{"formula": "Tl₃Ca₂La₃S₈", "sg": "R3̄m, rhombohedral", "xc": "r2SCAN", "average volume per atom [Å3/atom]": 28}
{"formula": "CsInF₃", "sg": "Fm3̄m, cubic", "xc": "r2SCAN", "average volume per atom [Å3/atom]": 21}
{"formula": "K₂MnSnP", "sg": "P4̄2m, tetragonal", "xc": "r2SCAN", "ΔEf [eV/atom]": -0.5}
{"formula": "Cs₂Se₅", "sg": "P2₁2₁2₁, orthorhombic", "case": "spin polarization neglected", "xc": "r2SCAN+rVV10", "ΔEf [eV/atom]": -0.7}
{"formula": "SrBiCrTcO₆", "sg": "R3, rhombohedral", "case": "double counting: following, kelvin: 600", "xc": "PBEsol+DMFT at 600 K, paramagnetic", "DMFT gap in the paramagnetic phase [eV]": 1.9, "largest dynamically screened local magnetic moment along a single axis in the paramagnetic phase (DMFT) [μ_B]": 2.9, "largest equal-time local moment along one axis in DMFT [μ_B]": 3.04}
{"formula": "CeCu₃Al₆", "sg": "P6̄m2, hexagonal", "xc": "PBE", "ΔEf [eV/atom]": -0.3}
{"formula": "SrPtF₆", "sg": "R3̄m, rhombohedral", "xc": "r2SCAN", "bulk modulus B [GPa]": 66}
{"formula": "Ruddlesden–Popper Cs₂PbBr₄", "xc": "HSE06, on r2SCAN+rVV10's cells", "volume deformation potential aV of the HSE06 gap [eV]": 2.90, "dE_g/dP (HSE06) [meV per GPa]": -169.0}
{"formula": "KCuF₄", "sg": "Cmc2₁, orthorhombic", "xc": "HSE06+D3", "ΔEf [eV/atom]": -2.0}
{"formula": "Cs2KGdI6", "sg": "P21/c", "xc": "PBE", "site magnetic moment (max.) [μ_B]": 6.91, "saturation magnetic polarisation Js [T]": 0.16, "E(lowest non-FM order) − E(FM) [meV per magnetic atom]": 0.0}
{"formula": "FeCrO₄", "sg": "Cmmm, orthorhombic", "xc": "r2SCAN+U", "magnetic moment [μ_B/atom]": 0.0}
{"formula": "Hf2NbTe2", "sg": "I4/mmm", "xc": "r2SCAN+rVV10", "magnetic moment [μ_B/atom]": 0.0}
{"formula": "ZrNbNi", "sg": "Pnma", "xc": "r2SCAN", "density ρ [g/cm3]": 7.80, "energy relative to competing phases [meV per atom]": 147, "cohesive energy [eV/atom]": 5.75, "electronic DOS g(EF) [per eV per atom]": 1.21}
{"formula": "BaMg₂N₂", "sg": "P3̄m1, trigonal", "case": "spin polarization neglected", "xc": "r2SCAN", "density ρ [g/cm3]": 4.52, "cohesive energy [eV/atom]": 3.75}
{"formula": "Na₄CuNiS₄", "sg": "I222, orthorhombic", "xc": "r2SCAN", "average volume per atom [Å3/atom]": 20}
{"formula": "Rb2CuInI6", "sg": "P1", "xc": "HSE06", "calculated Eg [eV]": 1.5}